Computed values

crystal & symmetry & functional & result \\
\hline
orthorhombic IrCu₂Zn₈ & #71 & r2SCAN meta-GGA & orbital-resolved DOS at E_F for Ir 5d (eV⁻¹ per Ir atom) 0.45; orbital-resolved DOS at E_F for Cu 3d (eV⁻¹ per Cu atom) 0.054; orbital-resolved DOS at E_F for Zn 3d (eV⁻¹ per Zn atom) 0.007 \\
monoclinic Ag₃F₈ & #14 & r2SCAN meta-GGA & average Bader volume per Ag atom 14.1 Å³; average Bader volume per F atom 13.4 Å³ \\
trigonal TiGeMoO₆ & #163 & r2SCAN+U & formation energy from the elements -2.34 eV atom⁻¹ \\
rhombohedral Mg₃Pd₂Ga₇ & #166 & r2SCAN meta-GGA & imaginary part of the interband dielectric function at 3 eV 12; imaginary part of the interband dielectric function at 5 eV 4.9 \\